Crystal; Symmetry; System; Functional; Remark; Result
Cu3Sr2O4Cl2(112) slab; I4/mmm; Sr-terminated, with CuO2Cl2 beneath, from the bulk band edges; HSE; -; ionisation energy 4.32 eV
Mo3Dy2Si4(001) slab; P21/c; terminated by half a layer of Mo, with Dy beneath; r²SCAN; -; WF 3.47 eV
zincblende Si0.5Ge0.5; F-43m; F_i-As_Si, an ordered alloy; r²SCAN; F_i can rearrange into a lower defect; E_b (positive = bound) for As_Si (q = +1) + F_i (q = -1) → (As_Si–F_i) (q = 0) 0.36 eV
Y3TaO7; C2221; F on O's site, site 8c at 0.18 0.37 0.54, in the growth that favours it most; r2SCAN with HSE06 band edges; -; E_form (E_F at midgap) -0.70 eV